DFT results

crystal	system	method	remark	result
Ge(111), with one H on each top Ge atom	etch step (*Ge)3Ge(OH) + H2O(g) + NH3(g) → (*Ge)2Ge(OH)2 + *GeH + NH3(g) (H2O breaking the Ge-Ge back bond, with NH3 as the proton's relay), 1.25 nm² cell	transition-state theory on HSE06-D3(BJ)//r²SCAN+rVV10 with a ωB97M-V cluster correction	r2SCAN+rVV10 missed its lab check on barriers	log10 of the rate constant of crossing the barrier in s⁻¹ (from the adsorbed state, 25 °C) -32.0; log10 of the rate constant of crossing the barrier in s⁻¹ (from the adsorbed state, 250 °C) -13.5; log10 of the rate constant of crossing the barrier in s⁻¹ (from the adsorbed state, 600 °C) -3.5
a single S adatom on Cu(110)	-	RPBE	the same calculation in r2SCAN+rVV10 missed its lab check on barriers	hopping diffusion barrier in the easiest direction 0.336 eV; hopping diffusion barrier in the second easiest direction 0.754 eV
indium gallium oxide (amorphous, 1 In per 1 Ga)	O atom (neighbours Ga at 1.98 Å (which has 5 O), In at 2.03 Å (4 O), In at 2.16 Å (5 O); 2.78 Å from the defect) at an O vacancy (charge +2; the missing O was bonded to 1 In and 2 Ga; nearest metals In at 2.4 Å, Ga at 2.9 Å, In at 3.3 Å, Ga at 3.4 Å and Ga at 3.5 Å)	r²SCAN	such values missed their lab check; a learned potential made the glass; includes a lasting rearrangement of the glass	quadrupole coupling C_Q of ¹⁷O 5.92 MHz; field-gradient asymmetry η 0.56
gallium zinc oxide (amorphous, 5 Ga per 1 Zn)	O atom (of a hydroxyl; neighbours Ga at 1.89 Å (which has 4 O), Ga at 1.94 Å (4 O); H at 0.968 Å; 0.97 Å from the defect) at interstitial H (charge +1; as a hydroxyl; nearest metals Ga at 2.5 Å, Ga at 2.6 Å, Ga at 3.1 Å, Ga at 3.4 Å and Ga at 3.5 Å), convolved with a 1 eV broadening function, energies calibrated on the observed peak of ZnO	r²SCAN with half a core hole	not checked against measurements; a learned potential made the glass	peak cross-section of the O K-edge absorption (1st of 3 peaks) 1.82 Mb; peak cross-section of the O K-edge absorption (2nd of 3 peaks) 1.01 Mb; peak cross-section of the O K-edge absorption (3rd of 3 peaks) 0.66 Mb